Simulation summary

Fe₂NbTi₃ (No. 123), (110) facet, 4.1 Å slab by MACE-MPA-0 (machine-learned potential) -> surface energy per unit area 2.01 J m⁻²
ZnSr₂GeN (No. 11), (010) facet, 5.6 Å slab by PET-OMat-S (machine-learned potential) -> surface energy per unit area 0.79 J m⁻²
Mn₂GdSi₂ (No. 139), (100) facet, 3.9 Å slab by HSE03 (remark: doubtful: it includes the strain energy of another functional's geometry) -> surface energy per unit area 1.55 J m⁻²
YF₃ (No. 165), (0001) facet, 10.4 Å slab by HSE06 -> surface energy per unit area 0.50 J m⁻²